{"compound": "(112̄1)-oriented C40 NbSi₂ surface", "system": "slab: large", "method": "learned potential, on a structure that it relaxed and DFT didn't", "ΔE_F* (MLFF energy and relaxation, not DFT-relaxed) [eV]": -1.42}
{"compound": "(210)-oriented CoB surface", "space_group": "Pnma", "system": "slab: large", "method": "learned potential, on a structure that it relaxed and DFT didn't", "ΔE_F* (MLFF energy and relaxation, not DFT-relaxed) [eV]": -0.51}
{"compound": "(0001)-oriented CoZr₂PTe₂ surface", "space_group": "R3̄m", "system": "slab: large", "method": "learned potential, on a structure that it relaxed and DFT didn't", "ΔE_F* (MLFF energy and relaxation, not DFT-relaxed) [eV]": -0.70}
{"compound": "(111̄)-oriented Co₂Ge₃ surface", "space_group": "C2/c", "system": "slab: large", "method": "learned potential, on a structure that it relaxed and DFT didn't", "ΔE_F* (MLFF energy and relaxation, not DFT-relaxed) [eV]": -0.51}